At the PET-OMAD-S (machine-learned potential) level, monoclinic ZnMgSr4Sb4 [Cm] (-0.75% biaxial strain parallel to (001)) shows an energy relative to the unstrained cell of 0.750 meV/atom and a mean in-plane stress, positive in tension of -0.506 GPa.
At the HSE06+D3(BJ) level, trigonal Hf2SnS5Te [P3m1] (remark: doubtful: it includes the strain energy of another functional's geometry) shows a formation energy of -1.0 eV/atom.
According to r²SCAN+D3(BJ), rhombohedral CS14 [R-3m] (+3% (0001) biaxial strain, out-of-plane dimension fixed) has an electron effective mass of 0.62 m_e.
According to DFT (LDA), Fe7Al [I4/mmm] has an orbital moment of the most magnetic element of 0.037 μB, a Poisson's ratio (Hill average) of 0.297, a longitudinal speed of sound in a polycrystal of 6.722 km/s, a transverse speed of sound in a polycrystal of 3.610 km/s and an elastic Debye temperature of 546.9 K.
According to DFT (r2SCAN), Ti6RuTeSe [P-6] has a computed band gap of 0.0 eV.
According to revTPSS, hexagonal Al2Sc [P6/mmm] has a formation energy of -0.5 eV/atom. As measured, Al2Sc (Fd-3m) has a formation enthalpy of -141.6 kJ/mol, or -0.4892 eV/atom (reaction calorimetry).
At the MACE-MPA-0 (machine-learned potential) level, tetragonal ScInB2N4 [I-42m] shows an elastic constant C44 of 37.51 GPa, a Poisson's ratio (Hill average) of 0.372, a longitudinal speed of sound in a polycrystal of 7.764 km/s, a transverse speed of sound in a polycrystal of 3.507 km/s and an elastic Debye temperature of 550.3 K.
At the DFT (r2SCAN) level, rhombohedral MoTa4SSe9 [R3m] shows a density of states within about 0.4 eV of the Fermi level of 0.512 states/eV per atom.
According to DFT (r2SCAN), trigonal Mg2GeS4 [P-3m1] has a formation energy of -1.1 eV/atom.
At the GAM level, Zr4PtIn2Ga [I4/mmm] (remark: doubtful: it includes the strain energy of another functional's geometry) shows a formation energy of -0.5 eV/atom.
At the HSE06+D3 level, monoclinic Al2AuAgO4 [C2] (remark: doubtful: it relaxed to a cell whose proportions differ from the given one's by over 8%) shows a volume of 17 Å³/atom.
According to HSE12, CrSeBr [C2/m] (spins 120° spiral) has a largest spin moment on one atom of 3.032 μB and an energy relative to the parallel start of 86.73 meV per Cr atom.
According to DFT (r2SCAN), Pb2CdSSe2 [I4mm] (-1.6% biaxial strain in the (001) plane) has a density of states within about 0.2 eV of the Fermi level of 0.031 states/eV per atom, an energy relative to the unstrained cell of 5.893 meV/atom and a mean in-plane stress, positive in tension of -2.172 GPa.
According to PET-OMat-S (machine-learned potential), orthorhombic Rh2MgCa2 [Immm] (remark: without LO-TO splitting) has a highest zone-center phonon of 296 cm-1.
According to MS0, rhombohedral YCaSe2 [R-3m] has a density of states within about 0.2 eV of the Fermi level of 0.362 states/eV per atom and a mean Fermi velocity of 6.347 10⁵ m/s.
At the PET-OMat-S (machine-learned potential) level, TaNbW2C3 [R3m] shows an elastic constant C44 of 74.54 GPa, a Poisson's ratio (Hill average) of 0.338, a longitudinal speed of sound in a polycrystal of 5.622 km/s, a transverse speed of sound in a polycrystal of 2.784 km/s and an elastic Debye temperature of 406.6 K.
At the BEEF-vdW level, tetragonal NiRu2Ti [P4/mmm] shows a volume of 14 Å³/atom.
According to hybrid DFT (HSE06), monoclinic CuScSSe [C2/m] has a computed band gap of 1.8 eV.
At the DFT (PBEsol) level, Cd2LaRh [Cmcm] shows a formation energy of -0.5 eV/atom.
According to DFT (r2SCAN), Mn2Fe2PtNi3 [I4mm] (remark: doubtful: it relaxed to a cell whose proportions differ from the given one's by over 8%; without LO-TO splitting) has a highest zone-center phonon of 296 cm-1.
At the HSE06+D3(BJ) level, C4H9N7 [P21/m] shows a formation energy of 0.0 eV/atom.
According to DFT (r2SCAN), Si7C [Pm] has a mean distance from the Si site to its first shell of neighbours of 2.257 Å.
According to DFT (LDA), triclinic CuGeSiP3 [P1] (ordered, space group Cm, 71% unlike pairs) has a density of states within about 0.4 eV of the Fermi level of 0.116 states/eV per atom.
According to DFT (PBEsol), Ba2La2Cu2Se3S3 [Pm] has a hole mass (harmonic mean over directions) of 1.340 m_e.
According to HSEsol, hexagonal Co3N (+0.8% biaxial strain parallel to (10-10)) has a magnetic moment of 1.0 μB/atom.
According to hybrid DFT (HSE06), tetragonal Sn2Ru [P4/mmm] has a computed band gap of 0.0 eV.
At the EAM (force field) level, tetragonal Cu2AgFe [I-4m2] shows a bulk modulus of 109 GPa.
At the DFT (LDA) level, hexagonal TaP [P6_3/mmc] shows a density of states within about 0.2 eV of the Fermi level of 0.435 states/eV per atom, a mean Fermi velocity of 5.571 10⁵ m/s, a shear modulus (Hill average) of 40.33 GPa, a Young's modulus (Hill average) of 112.0 GPa, an elastic constant C11 of 238.6 GPa and an elastic constant C12 of 213.8 GPa.
At the DFT (PBEsol) level, tetragonal Bi2AlSr [P4/mmm] shows a formation energy of -0.3 eV/atom.
According to DFT (r2SCAN), rhombohedral In2MgSiSe6 [R-3] (cell parameters taken from MgLa2SiSe6) has a mean distance to the nearest neighbour of 2.599 Å and a mean distance from the In site to its 6 nearest neighbours of 2.838 Å.
According to rVV10, C9H6FNO3Se [P-1] has a computed band gap of 2.1 eV.
At the DFT (PBEsol) level, trigonal Pd2RuTiSi5 [P3m1] shows a density of states within about 0.2 eV of the Fermi level of 0.396 states/eV per atom.